Na4HgP2 (space group R-3m), interstitial H by DD-RSH-CAM (remark: further charges may be stable) → E(+/-) - E_VBM 1.49 eV, E_CBM - E(+/-) 0.62 eV
Ba2CeNpO6 (space group No. 225) by r2SCAN → formation enthalpy -3.39 eV/atom